First-principles data

Task: estimate the DFT (LDA) result for an antiparallel CaBr$_{2}$ bilayer built from CdI$_{2}$-type layers, AbC AcB stacked (sites lettered from the bottom, anions in capitals) (remark: not checked against measurements).
Answer: distance from the top atomic plane of the lower layer to the bottom atomic plane of the upper layer 2.982 Å, potential step ΔV (upper minus lower vacuum) -41.4 mV, rigid-layer shear mode frequency 16.2 cm-1, interlayer breathing mode of rigid layers 31.7 cm-1 and electrostatic potential offset Δφ of the upper layer relative to the lower (averaged over atomic positions) -40.2 mV

Task: estimate the DFT (LDA) result for a bilayer of SnSSe (S-Sn-Se from the bottom) in AbC AbC stacking (sites lettered from the bottom, anions in capitals) (remark: not checked against measurements).
Answer: distance from the top atomic plane of the lower layer to the bottom atomic plane of the upper layer 2.734 Å, potential step ΔV (upper minus lower vacuum) 439.2 mV, rigid-layer shear mode frequency 22.7 cm-1 and interlayer breathing mode of rigid layers 30.9 cm-1

Task: estimate the rev-vdW-DF2 result for a bilayer of ZrSSe (Se-Zr-S from the bottom) on ZrSSe (S-Zr-Se from the bottom) in AbC AcB stacking (sites lettered from the bottom, anions in capitals) (remark: not checked against measurements; sensitive to the choice of valence shells).
Answer: distance from the top atomic plane of the lower layer to the bottom atomic plane of the upper layer 3.068 Å

Task: estimate the optB86b-vdW result for a parallel bilayer of GaSe-type InTe in AbbA BccB stacking (sites lettered from the bottom, anions in capitals) (remark: not checked against measurements; sensitive to the choice of valence shells).
Answer: distance from the top atomic plane of the lower layer to the bottom atomic plane of the upper layer 3.223 Å

Task: estimate the DFT (LDA) result for PtSSe(S-Pt-Se)/ZrS$_{2}$ in AbC AbC stacking, PtSSe on top and its atoms listed from the bottom (sites lettered from the bottom, anions in capitals, strained to a common lattice) (remark: not checked against measurements).
Answer: distance from the top atomic plane of the lower layer to the bottom atomic plane of the upper layer 2.583 Å, potential step ΔV (upper minus lower vacuum) 534.8 mV, rigid-layer shear mode frequency 27.4 cm-1 and interlayer breathing mode of rigid layers 40.8 cm-1

Task: estimate the r2SCAN+rVV10 result for a bilayer of SnSSe (Se-Sn-S from the bottom) on SnS2 in AbC AcB stacking (sites lettered from the bottom, anions in capitals, strained to a common lattice) (remark: not checked against measurements).
Answer: distance from the top atomic plane of the lower layer to the bottom atomic plane of the upper layer 3.116 Å, potential step ΔV (upper minus lower vacuum) -244.4 mV, rigid-layer shear mode frequency 17.8 cm-1, interlayer breathing mode of rigid layers 29.7 cm-1 and bottom-to-top interlayer electron transfer Δn -1.94 ×10¹² cm⁻²

Task: estimate the DFT (LDA) result for a bilayer of WSSe (Se-W-S from the bottom) on WSSe (S-W-Se from the bottom) in AbA BcB stacking (under a vertical pressure of 4 GPa, sites lettered from the bottom, anions in capitals) (remark: not checked against measurements).
Answer: distance from the top atomic plane of the lower layer to the bottom atomic plane of the upper layer 2.809 Å, potential step ΔV (upper minus lower vacuum) -93.9 mV, rigid-layer shear mode frequency 26.6 cm-1, interlayer breathing mode of rigid layers 44.2 cm-1, ΔE$_{VB}$ at K (two highest valence bands) 132 meV and electrostatic potential offset Δφ of the upper layer relative to the lower (averaged over atomic positions) -88.3 mV

Q: What does DFT (LDA) give for a bilayer of GaSe-type Ga2SeTe (Se-Ga-Ga-Te from the bottom) in AbbA BccB stacking (sites lettered from the bottom, anions in capitals) (remark: not checked against measurements)?
A: The distance from the top atomic plane of the lower layer to the bottom atomic plane of the upper layer is 3.150 Å, the potential step ΔV (upper minus lower vacuum) is 540.5 mV, the rigid-layer shear mode frequency is 14.9 cm-1 and the interlayer breathing mode of rigid layers is 23.8 cm-1.

Q: What does optB86b-vdW give for an antiparallel bilayer of GaSe-type AlS on HfS2 in AbC AccA stacking (sites lettered from the bottom, anions in capitals, strained to a common lattice) (remark: not checked against measurements)?
A: The distance from the top atomic plane of the lower layer to the bottom atomic plane of the upper layer is 3.064 Å, the potential step ΔV (upper minus lower vacuum) is 53.6 mV, the rigid-layer shear mode frequency is 18.7 cm-1 and the interlayer breathing mode of rigid layers is 38.1 cm-1.